Simulation summary

Q: What does rev-vdW-DF2 give for CH2C(CH2)NH adsorbed on Si-terminated CoSi2(111)?
A: The intra-adsorbate N–H bond length is 1.03 Å.

Task: estimate the rev-vdW-DF2 result for Mo(NH2)I4/β-Mo2N(001) (mixed Mo/N termination) (remark: some starts fell apart, so it may be short-lived).
Answer: intra-adsorbate N–H bond length 1.03 Å

Q: What does rev-vdW-DF2 give for Ti(NH2)I2 adsorbed on N/Ti-terminated TiN(100)?
A: The intra-adsorbate N–H bond length is 1.02 Å.